{"compound": "AgGaSeSO₈", "space_group": "Cm", "method": "HSE06", "remark": "doubtful: the cell and its end members may not have kept one structure", "energy of mixing from AgGaSe2O8 and AgGaS2O8 in the C2/m structure [meV/atom]": 6.555}